Calculated properties

r²SCAN+rVV10 run on amorphous InGaZnO₄ surface model (OH coverage = 6.9 nm⁻²), gain peak (mostly the O-H stretch of OH bonded to two Zn) in the infrared difference spectrum (after less before, reacting groups only, field normal to the surface, 20 cm-1 line width) of the step O-H* + O-SiH2(NEt2)* → (O)2SiH2* + HNEt2 (earlier: SiH2(NEt2)2 binds at O-H and loses NEt2 as HNEt2), supercell cross-section 1.2 nm² (remark: not checked against measurements; one small patch, and a learned potential made the glass; the product may have lower forms) finished: IR intensity gain per cell, expressed as a single line of equal peak height = 31 km/mol